DFT results

the reaction MoO2Cl2* → MoOCl2* + O* on Mo(110) precovered with 14.3 Al per nm², 1.12 nm² cell by optB88-vdW//rev-vdW-DF2 (remark: the same calculation in rev-vdW-DF2 missed its lab check on clean surfaces' barriers; it may split as it lands) => Ea from the adsorbed reactant 0.54 eV
surface reaction Si3H8(a) → SiH3SiH2SiH2(a) + H(a) on the Si termination of HfSi(210) (unit cell axes b < c < a) by rev-vdW-DF2 (remark: this method missed its lab check; an adsorbate has partly split) => Ea from the adsorbed reactant 0.26 eV
reaction Cu(Me-amd)* → Cu* + Me-amd* on Al-terminated θ-CuAl2(001), Me-amd: N,N'-dimethylacetamidinate by rev-vdW-DF2 (remark: this method missed its lab check; the saddle has no imaginary mode on a rigid slab) => Ea from the adsorbed reactant 0.27 eV, energy of the activated complex relative to the reactant in the gas phase -4.16 eV
scission of surface-bound CCO into surface-bound CO and a carbon adatom on Rh(100) by RPBE//rev-vdW-DF2 => Ea from the adsorbed reactant 0.48 eV
dissociation of adsorbed SiBr2I2 into SiBrI2* and Br* on Si-terminated Mo5Si3(110) by rev-vdW-DF2 (remark: this method missed its lab check; a much lower path may exist; DFT didn't follow the whole path) => Ea from the adsorbed reactant 1.70 eV, energy of the activated complex relative to the reactant in the gas phase -0.78 eV
SiH3CH3* → CH3* + SiH3* on tetragonal MoSi2(112) (Si-terminated) with 4.0 PF3/nm² preadsorbed, slab area 1.24 × 10⁻¹⁴ cm² per cell by optB88-vdW//rev-vdW-DF2 (remark: the same calculation in rev-vdW-DF2 missed its lab check on clean surfaces' barriers; the surface itself rearranges; the layer rearranges into a lower form than its reference; the layer has a lower arrangement that the search missed; counts from the reactant's rearranged layer; the top may be too high, as its layer is in a higher form than the reactant's; the search may have missed a lower arrangement of the layer; only an estimate, as no saddle converged) => Ea from the adsorbed reactant 2.20 eV
CHOH* dissociation to HCO* and H* on C54-phase TiSi2(131) with mixed Si/Ti termination (indexed with a < b < c) by rev-vdW-DF2 (remark: this method missed its lab check) => Ea from the adsorbed reactant 0.53 eV
decomposition of chemisorbed or physisorbed RuO4 to surface-bound RuO3 and O on Al/Ru-terminated RuAl(110) by RPBE//rev-vdW-DF2 (remark: it probably has a faster way to split; further bonds break past the saddle) => Ea from the adsorbed reactant 0.25 eV, energy of the activated complex relative to the reactant in the gas phase -3.86 eV
AlFI* dissociation to AlF* + I* on the (110) face of Al-terminated D0₂₃ (ZrAl3-type) ZrAl3 by r2SCAN+rVV10//rev-vdW-DF2 (remark: the same calculation in rev-vdW-DF2 missed its lab check) => Ea from the adsorbed reactant 0.17 eV
H2* dissociation to 2 H* on RhAl(110) (Al/Rh termination, 8.9 CH3/nm² precoverage), slab area 1.01 × 10⁻¹⁴ cm² per cell by optB88-vdW//rev-vdW-DF2 (remark: the same calculation in rev-vdW-DF2 missed its lab check on clean surfaces' barriers; getting through the layer probably has a higher barrier) => Ea from the adsorbed reactant 0.30 eV, reverse Ea relative to isolated adsorbed products 0.32 eV, energy of the activated complex relative to the reactant in the gas phase 0.22 eV
reaction Co(CH3C(O)CC(CH3)O)(acac)2* → Co(acac)2* + CH3C(O)CC(CH3)O* on Co/Si-terminated CoSi2(110), acac: acetylacetonate by optB88-vdW//rev-vdW-DF2 (remark: the same calculation in rev-vdW-DF2 missed its lab check; the barrier may be too low, as DFT didn't follow the whole path; the saddle is mainly another motion than the bond's breaking) => Ea from the adsorbed reactant 0.14 eV
reaction Hf(CH3O)(MeCp)2(CH3)(NH)* → Hf(CH3O)(MeCp)2(NH)* + CH3* on Hf/N-terminated HfN(100) by RPBE//rev-vdW-DF2 => Ea from the adsorbed reactant 0.61 eV